Formula, Symmetry, Method, Remark, Magnetic moment per atom [μB per atom]
Ir3Fe, No. 194, r²SCAN, not the ground state, 0.8